Simulation summary

PBE0-D3(BJ)//ωB97X-D3(BJ) run on gaseous BCl(NEt2), name: chloro(diethylamido)boron (remark: not checked against measurements) finished: vertical ionization energy = 7.78 eV, adiabatic ionisation potential (AIP) = 6.17 eV, vertical first electron affinity = -0.03 eV, EA (adiabatic) = 0.40 eV, anion VDE = 0.99 eV
ωB97M-V//ωB97X-D3(BJ) run on gaseous HfCl3(dmp), name: trichloro(3-dimethylaminopropyl)hafnium (remark: not checked against measurements) finished: vertical ionization energy = 9.29 eV, adiabatic ionisation potential (AIP) = 8.02 eV, EA (adiabatic) = 0.38 eV, anion VDE = 1.04 eV
ωB97M-V//ωB97X-D3(BJ) run on gaseous MnO3Cl, name: chlorotrioxomanganese (remark: not checked against measurements; unsure, as CCSD(T) disagrees; the double hybrid and the other functionals disagree; spin-contaminated) finished: vertical ionization energy = 12.12 eV, adiabatic IE with rearrangement upon ionization = 10.45 eV
ωB97M-V//ωB97X-D3(BJ) run on gaseous IrCl(NH2), name: amidochloroiridium (remark: not checked against measurements; a ground state's spin is unsure) finished: vertical ionization energy = 8.91 eV, adiabatic ionisation potential (AIP) = 8.81 eV, EA (adiabatic) = 2.27 eV
ωB97M-V//ωB97X-D3(BJ) run on gaseous SiHCl, name: chlorosilylene finished: vertical ionization energy = 9.45 eV, adiabatic ionisation potential (AIP) = 9.13 eV, EA (adiabatic) = 1.05 eV
CCSD(T)//ωB97X-D3(BJ) run on gaseous WO2(OH), name: hydroxodioxotungsten (remark: not checked against measurements) finished: vertical ionization energy = 9.60 eV, adiabatic ionisation potential (AIP) = 9.06 eV, vertical first electron affinity = 1.98 eV, EA (adiabatic) = 2.22 eV, anion VDE = 2.30 eV
r2SCAN-D4//ωB97X-D3(BJ) run on gaseous TeBr2, name: tellurium dibromide (remark: not checked against measurements) finished: vertical ionization energy = 8.36 eV, adiabatic ionisation potential (AIP) = 8.37 eV, vertical first electron affinity = 1.22 eV, EA (adiabatic) = 2.86 eV, anion VDE = 3.41 eV
r2SCAN-D4//ωB97X-D3(BJ) run on gaseous PH(OH), name: hydrido(hydroxo)phosphorus (remark: not checked against measurements) finished: vertical ionization energy = 8.66 eV, adiabatic ionisation potential (AIP) = 8.54 eV, vertical first electron affinity = 0.27 eV, EA (adiabatic) = 0.59 eV, anion VDE = 0.88 eV
r2SCAN-D4//ωB97X-D3(BJ) run on gaseous WCl2(NH2), name: amidodichlorotungsten (remark: not checked against measurements) finished: vertical ionization energy = 7.81 eV, vertical first electron affinity = 0.87 eV
ωB97M-V//ωB97X-D3(BJ) run on gaseous SiCl3(StBu), name: (tert-butanethiolato)trichlorosilane (remark: not checked against measurements) finished: vertical ionization energy = 9.42 eV, adiabatic ionisation potential (AIP) = 9.01 eV, adiabatic electron affinity (AEA) with the anion as a loose complex of fragments = 1.10 eV, VDE (fragmented anion, loosely held together) = 3.54 eV
PBE0-D3(BJ)//ωB97X-D3(BJ) run on gaseous Ru(CO)4(PMe3), name: tetracarbonyl(trimethylphosphine)ruthenium (remark: not checked against measurements) finished: vertical ionization energy = 7.67 eV, adiabatic ionisation potential (AIP) = 6.71 eV
r2SCAN-D4//ωB97X-D3(BJ) run on gaseous H2CN, name: methaniminyl radical (remark: not checked against measurements) finished: vertical ionization energy = 10.78 eV, adiabatic IE with rearrangement upon ionization = 7.68 eV, vertical first electron affinity = 0.20 eV, anion VDE = 0.42 eV
CCSD(T)//ωB97X-D3(BJ) run on gaseous TiF2(NMe2), name: (dimethylamido)difluorotitanium (remark: not checked against measurements; spin-contaminated) finished: vertical ionization energy = 7.80 eV
B2GP-PLYP-D3(BJ)//ωB97X-D3(BJ) run on gaseous Ta(NEt2), name: (diethylamido)tantalum (remark: not checked against measurements; spin-contaminated; not a one-electron transition, so may not be a spectrum's first strong band) finished: vertical ionization energy = 6.44 eV
PBE0-D3(BJ)//ωB97X-D3(BJ) run on gaseous IrF2, name: iridium difluoride (remark: not checked against measurements) finished: vertical ionization energy = 10.53 eV, adiabatic ionisation potential (AIP) = 10.46 eV, EA (adiabatic) = 2.55 eV
ωB97M-V//ωB97X-D3(BJ) run on gaseous BeMe, name: methylberyllium (remark: not checked against measurements) finished: vertical ionization energy = 7.64 eV, adiabatic ionisation potential (AIP) = 7.62 eV, vertical first electron affinity = 0.61 eV, EA (adiabatic) = 0.65 eV, anion VDE = 0.64 eV
B2GP-PLYP-D3(BJ)//ωB97X-D3(BJ) run on gaseous H2O2, name: hydrogen peroxide finished: vertical ionization energy = 11.47 eV, adiabatic ionisation potential (AIP) = 10.47 eV
B2GP-PLYP-D3(BJ)//ωB97X-D3(BJ) run on gaseous BH(OtBu), name: (tert-butoxo)hydridoboron (remark: not checked against measurements) finished: vertical ionization energy = 7.40 eV, adiabatic ionisation potential (AIP) = 5.68 eV, EA (adiabatic) = -0.11 eV, anion VDE = 0.23 eV
ωB97M-V//ωB97X-D3(BJ) run on gaseous AlCl2(OEt), name: dichloro(ethoxo)aluminium (remark: not checked against measurements) finished: vertical ionization energy = 10.85 eV, adiabatic ionisation potential (AIP) = 10.00 eV, EA (adiabatic) = 0.80 eV, anion VDE = 2.19 eV
ωB97M-V//ωB97X-D3(BJ) run on gaseous RhF2Cl, name: chlorodifluororhodium (remark: not checked against measurements) finished: vertical ionization energy = 11.12 eV, adiabatic ionisation potential (AIP) = 11.06 eV, vertical first electron affinity = 3.43 eV
CCSD(T)//ωB97X-D3(BJ) run on gaseous MoClBr4, name: tetrabromochloromolybdenum (remark: not checked against measurements) finished: vertical ionization energy = 8.84 eV, vertical first electron affinity = 3.42 eV, EA (adiabatic) = 4.21 eV, anion VDE = 4.20 eV
ωB97M-V//ωB97X-D3(BJ) run on gaseous RuF2(CO)2, name: dicarbonyldifluororuthenium (remark: not checked against measurements; a ground state's spin is unsure) finished: vertical ionization energy = 10.08 eV, adiabatic ionisation potential (AIP) = 8.90 eV, vertical first electron affinity = 1.75 eV, EA (adiabatic) = 3.24 eV
ωB97M-V//ωB97X-D3(BJ) run on gaseous SeOF4, name: tetrafluorooxoselenium (remark: not checked against measurements) finished: vertical ionization energy = 13.14 eV, adiabatic ionisation potential (AIP) = 12.17 eV, vertical first electron affinity = 1.65 eV, anion VDE = 5.39 eV
PBE0-D3(BJ)//ωB97X-D3(BJ) run on gaseous In(O)Me, name: methyloxoindium (remark: not checked against measurements) finished: vertical ionization energy = 8.62 eV, adiabatic ionisation potential (AIP) = 8.36 eV, EA (adiabatic) = 0.81 eV, anion VDE = 1.69 eV